First-principles data

Crystal, Symmetry, System, Method, Remark, Result
Cd8Se3Te5, Pm, -2.4% uniaxial strain parallel to [010], r2SCAN meta-GGA, -, energy relative to the unstrained structure 2.702 meV per atom; longitudinal stress in uniaxial tension (+) or compression (−) -1.028 GPa
AlGaAs2, P3m1, +1.2% biaxial strain parallel to (0001), CHGNet 0.3.0 (machine-learned potential), -, energy relative to the unstrained structure 1.369 meV per atom; average in-plane stress (tensile positive) 0.634 GPa
rutile SnO2, -, -0.8% biaxial strain parallel to (001), MACE-MPA-0 (machine-learned potential), -, energy relative to the unstrained structure 1.336 meV per atom; average in-plane stress (tensile positive) -2.153 GPa
LiBO2, P21/c, -1% biaxial strain in the (001) plane, PET-MAD-S 1.6 (machine-learned potential), -, energy relative to the unstrained structure 0.963 meV per atom; average in-plane stress (tensile positive) -1.563 GPa
rhombohedral TiBaO3, -, +1.5% biaxial strain parallel to (0001), DFT (PBEsol), -, energy relative to the unstrained structure 5.203 meV per atom; average in-plane stress (tensile positive) 4.508 GPa
ScGaAl2O6, R3, +3% biaxial strain in the (0001) plane, CHGNet 0.3.0 (machine-learned potential), -, energy relative to the unstrained structure 19.66 meV per atom; average in-plane stress (tensile positive) 10.67 GPa
hexagonal NbB2, -, +1% uniaxial strain parallel to [1-100], PET-OMat-S (machine-learned potential), -, energy relative to the unstrained structure 1.359 meV per atom; longitudinal stress in uniaxial tension (+) or compression (−) 4.735 GPa
In8P7As, R3, "ε = -3.6% along [0001], all other strain components zero", DFT (PBEsol), -, energy relative to the unstrained structure 11.96 meV per atom; longitudinal stress in uniaxial tension (+) or compression (−) -4.340 GPa
Cu2AgNi, I-4m2, -1.2% uniaxial strain parallel to [110], EAM (force field), -, energy relative to the unstrained structure 0.415 meV per atom; longitudinal stress in uniaxial tension (+) or compression (−) -0.887 GPa
C, -, "2D form, biaxial in-plane strain ε = -2.4%", DFT-LDA, -, energy relative to the unstrained structure 42.28 meV per atom; average in-plane stress (tensile positive) -11.17 N/m
Al2InGaO6, R3, -0.8% uniaxial strain along [11-20], DFT (PBEsol), -, energy relative to the unstrained structure 0.640 meV per atom; longitudinal stress in uniaxial tension (+) or compression (−) -2.464 GPa
h-BN, -, +3% biaxial strain parallel to (0001), r2SCAN+rVV10, -, energy relative to the unstrained structure 51.24 meV per atom; average in-plane stress (tensile positive) 29.25 GPa
α-quartz SiO2, -, -1.2% biaxial strain parallel to (0001), r2SCAN meta-GGA, -, energy relative to the unstrained structure 1.546 meV per atom; average in-plane stress (tensile positive) -1.171 GPa
C14 Os2Y, P6_3/mmc, -1.5% biaxial strain parallel to (0001), DFT (PBEsol), doubtful, energy relative to the unstrained structure 8.481 meV per atom
orthorhombic MgSiN2, Pna21, +4.5% shear strain between [010] and [001], PET-OMat-S (machine-learned potential), -, energy relative to the unstrained structure 8.506 meV per atom; shear stress τ 5.569 GPa
InSn, P63/mmc, "+1% biaxial strain in the (11-20) plane, other dimensions held", DFT (PBEsol), -, energy relative to the unstrained structure 1.765 meV per atom; average in-plane stress (tensile positive) 0.969 GPa